First-principles data

| Formula | Symmetry | Theory | Lattice constant a [Å] | Lattice constant c [Å] |
|---|---|---|---|---|
| rhombohedral ordered PbS₀.₅Se₀.₅ | R3̄m | DFT (PBE) | 4.322 | 21.17 |